Calculated properties

1. α-cristobalite SiO2(101) with 4.9 single silanols per nm², reaction O-AlCl2* + H2O2 → O-AlCl(OOH)* + HCl (co-reactant's ligand exchange; following O-H* + AlCl3 → O-AlCl2* + HCl; the grafted Al is bonded to one O and one OH of the surface), 1.63 nm² cell: transition-state theory on r²SCAN+rVV10 (remark: this method missed its lab check on barriers; a higher saddle may lie on the way) common logarithm of the reaction rate in s⁻¹ per open site under 1 Torr of reactant gas at 200 °C -1.4, common logarithm of the reaction rate in s⁻¹ per open site under 1 Torr of reactant gas at 300 °C -1.0, common logarithm of the reaction rate in s⁻¹ per open site under 1 Torr of reactant gas at 400 °C -0.6, common logarithm of the rate coefficient in s⁻¹ for reaction from the adsorbed state at T = 100 °C -3.9, common logarithm of the rate coefficient in s⁻¹ for reaction from the adsorbed state at T = 200 °C -0.5, common logarithm of the rate coefficient in s⁻¹ for reaction from the adsorbed state at T = 300 °C 1.8